First-principles data

compound; symmetry; system; method; deformation potential constant E_1 for electrons [eV]
BiGa2Se4; P4/nnc; temperature: 900, bands: hse06, carriers: electrons, doping: 19; strained cells' levels (r2SCAN, without spin-orbit coupling); 1.3